Calculated properties

[ωB97M-V/SMD//B3LYP-D4] first transition state in the aqueous cleavage of the Si-O bond of Si(OH)-O at a corner of the prism Si6O9, on the edge between its two triangles, whose other corners bear H (a cluster model of SiO2) by water (helped by H3PO4), 3 further explicit waters, etchant at 1 mol/L, associative path; at this point: Si-O forms: Si–O(leaving group) Wiberg bond index = 0.71, central Si atomic charge (IAO) = 1.91 e, IAO charge on the leaving O = -0.99 e, forming-bond Si–O Wiberg index = 0.14
[r²SCAN+rVV10] polar orthorhombic (Pca21) ZrO2 with Fe on 6.25% of the cation sites and compensating vacancies on 1.56% of the O sites, stress-free, one quasi-random Zr30Fe2O63 cell: effective coordination number of Fe = 5.3, mean bond length of iron atoms = 2.023 Å, effective coordination number of Zr = 6.6, mean bond length of zirconium atoms = 2.141 Å, effective coordination number of O = 3.4, mean bond length of oxygen atoms = 2.134 Å